Simulation summary

amorphous Al2O3 capacitor with TaN(001) electrodes and 4.8 excess O atoms per nm², Ta atom (bonded to 6 N at 2.15 to 2.27 Å; 4.4 Å into the electrode from the electrode's outer plane) in a stack / r2SCAN ΔSCF (remark: atoms' shifts narrowly missed their lab check; one small model of the interface; the stack has a lower, rebuilt form) / difference of the Ta 4f binding energy from that of gaseous TaF5 (the solid's counted from the Fermi level, and the gas's from the vacuum level) -11.69 eV / core-level Ta 4f binding-energy shift (relative to the mean line inside the electrode) 0.05 eV
ZrCp(NMe2)3 adsorbed on Si(100)-(2×1), with one OH and one H on each dimer, and every OH on the same side of the row, coverage 0.85 per nm², intact / r2SCAN+rVV10 (remark: at best metastable, as a reacted form is lower in r2SCAN+rVV10) / shortest hydrogen bond (O-H···N, from the surface's H to the acceptor) 1.53 Å / largest change in Zr-N bond length on adsorption 0.098 Å / largest change in Zr-C bond length on adsorption -0.043 Å / largest change in C-N bond length on adsorption 0.013 Å
surface reaction SiH2Cl2_ads → SiH2Cl_ads + Cl_ads on single-crystal Ni(111) / harmonic transition-state theory on rev-vdW-DF2 (remark: this method missed its lab check on barriers; it probably has a faster way to split; only an estimate, as no saddle converged; a reactant or product has no intact minimum) / log10 of the backward rate constant in s⁻¹ (300 °C, per site at unit coverages) -5.1
rhodium (Rh) (space group Fm-3m), suspended (100)-oriented film, 1.14 nm in thickness,, 6 atomic layers, with 6.9 H atoms/nm² adsorbed in an ordered layer on the top face / r2SCAN / relaxed interlayer spacing (layers 1 and 2 from the top) 1.838 Å / relaxed interlayer spacing (layers 2 and 3 from the top) 1.902 Å / relaxed interlayer spacing (layers 3 and 4 from the top) 1.916 Å
Mg-doped wurtzite ZnO (25% of cations replaced), dopants in full columns along [0001], stress-free, Zn36Mg12O48 cell, lowest unconstrained path found for polarization reversal in 48 formula units / PBEsol (remark: not checked against measurements) / switching barrier 55.3 meV per formula unit
monoclinic hafnium oxide (space group P2_1/c), point defect C_i / r2SCAN / distance from the C atom to its nearest neighbour, O (charge +4) 1.28 Å
clean C54-TiSi2(001) with adsorbed N2, coverage 0.64 per nm², intact / rev-vdW-DF2 (remark: may include a relaxation of the slab itself; the thin slab distorts; the surface is metastable, as it has a lower form; a bond of the surface opens) / shortest bond from adsorbate N to surface Ti 2.05 Å
regular Si-O bond near the interface of SiO2 on the polar faces of 4H-SiC, 0.1 Å into the amorphous SiO2 from interface 1, the Si face, (0001), of 4H-SiC against SiO2, total charge 0, reaction: Si-O + H2 → Si-H + H-O / r2SCAN + harmonic transition-state theory (remark: one path at one site in one model; only H's modes are counted; no tunnelling; not checked against measurements) / kinetic isotope effect on the reverse rate, hydrogen over deuterium (at 125 °C) 4.0 / kinetic isotope effect on the reverse rate, hydrogen over deuterium (at 400 °C) 2.5
amorphous WO3 slab with a surface OH density of 4.1 per nm², modeling the native oxide on tungsten, reaction [C4H12NSi]H* + Ru(EtCp)2 → [C4H12NSi]Ru(EtCp)* + EtCpH (Ru(EtCp)2 = bis(ethylcyclopentadienyl)ruthenium) at a full inhibitor layer of bis(dimethylamino)dimethylsilane (bound by SiMe2(NMe2)2 + 2 H* → SiC4H13N* + C2H7N; 2.0 per nm²), 1.46 nm² cell, gas at 10 Pa / transition-state theory on rev-vdW-DF2//r2SCAN+rVV10 (remark: not checked against measurements; a structure isn't fully relaxed; from a constrained structure, not a true saddle; one patch of a glass that a learned potential made; with estimated vibrations) / Arrhenius activation energy of the reaction from the adsorbed state (250 °C) 4.64 eV / log10 of the rate constant of the reaction from the adsorbed state in s⁻¹ (250 °C) -31.5 / log10 of the reaction probability per collision (250 °C) -44.1
the gas-phase reaction MoCl5 + cyclo[NHSiH2NHSiH2] → Mo(NHSiH2NHSiH2Cl)Cl4, second reactant: a molecular model of a silazane ring of two Si; surface modeled: silicon nitride / transition-state theory with Eckart tunneling on ωB97M-V//ωB97X-D3(BJ) (remark: not checked against measurements; a structure keeps a stray imaginary mode; overstated, as the saddle lies below the reactants) / log10 of the reaction probability per collision (100 °C, high-pressure limit) -0.2 / log10 of the reaction probability per collision (200 °C, high-pressure limit) -1.2 / log10 of the reaction probability per collision (300 °C, high-pressure limit) -2.1 / log10 of the reaction probability per collision (400 °C, high-pressure limit) -2.7
titanium nitride (TiN) (space group Fm-3m), in tension along [110], other stresses relaxed / r2SCAN (remark: past the first instability in r2SCAN) / shortest Ti-N distance (among the unstrained crystal's neighbours, at the highest stress) 1.98 Å / longest Ti-N distance (among the unstrained crystal's neighbours, at the highest stress) 2.47 Å
low-density a-InGaZnO4 model with ρ = 5.53 g·cm⁻³, Ga atom (bonded to 4 O; 3.12 Å from the defect) at interstitial H (charge +1; as a hydroxyl; nearest metals Ga at 2.4 Å, Ga at 2.6 Å, Zn at 2.6 Å, Zn at 2.9 Å and Ga at 3.0 Å) / r2SCAN (remark: such values missed their lab check; a learned potential made the glass) / quadrupole coupling C_Q of ⁷¹Ga 14.7 MHz / field-gradient asymmetry η 0.76